InLiNa2F6 (space group P2_1/c) by r²SCAN -> field gradient Vzz (Na) -0.70 ×10²¹ V/m², field gradient's asymmetry (Na) 0.85, quadrupole coupling size (Na) 1.76 MHz, highest NQR line (Na) 0.981 MHz, field gradient Vzz (Li) 0.046 ×10²¹ V/m², field gradient's asymmetry (Li) 0.21
OsAg2Br6 (space group R-3) by r2SCAN+rVV10 shifted to the HSE06 gap -> refractive index at 589 nm (across c) 1.81, refractive index at 589 nm (along c) 2.16